Simulation summary

compound, symmetry, system, method, remark, result
MgFe2B2, I4/mmm, -, LDA, not the ground state, net moment 0.4 μB per atom
rhombohedral Al2Ga2Co3, R-3m, -, MS2, -, density of states within about 0.2 eV of the Fermi level 0.728 states/eV per atom
monoclinic Ni2Pd2CoMn, P2/m, -, PBEsol+SOC, -, "density of states within about 0.2 eV of the Fermi level 1.133 states/eV per atom; largest spin moment on one atom 3.230 μB; largest orbital moment on one atom, in size 0.074 μB"
Ta2W3Al2, R-3m, -, LDA, -, calculated band gap 0.0 eV
tetragonal Al8Cu, I4/mmm, biaxially strained by -1% in the (001) plane, r²SCAN, -, "density of states within about 0.2 eV of the Fermi level 0.303 states/eV per atom; energy relative to the unstrained cell 2.356 meV/atom; mean in-plane stress, positive in tension -2.294 GPa"
trigonal In6N2P3As, P3m1, -, r²SCAN, -, volume 23 Å³ per atom
RbTaBr6, R-3m, -, SCAN, -, calculated band gap 2.3 eV
orthorhombic NbHf3O8, Cmmm, "uniaxially strained by +2% along [001], zero transverse strain", r²SCAN, -, "energy relative to the unstrained cell 5.262 meV/atom; uniaxial stress, positive in tension 7.884 GPa"
tetragonal CuCaOTe, P4/nmm, -, WC, doubtful, density of states within about 0.2 eV of the Fermi level 0.760 states/eV per atom
In2BiTe, R-3m, -, GGA-PBEsol, -, density of states within about 0.2 eV of the Fermi level 0.375 states/eV per atom; mean Fermi velocity 10.07 10⁵ m/s
Mn2Co3Si, Cmmm, -1.5% biaxial strain in the (001) plane, GGA-PBEsol, -, lattice constant a 3.888 Å; lattice constant b 11.73 Å; lattice constant c 5.658 Å; density 8.102 g/cm³; mean distance to the nearest neighbour 2.379 Å; shortest distance from Mn to its first shell of neighbours 2.398 Å
K2AgAuSe2, C2/m, -, r²SCAN, -, volume 29 Å³ per atom